DFT results

CaMg₂Rh (Pnma), (010) facet, film thickness 3.9 Å | PET-MAD-S 1.6 (machine-learned potential) (remark: doubtful) | surface energy: 0.85 J/m^2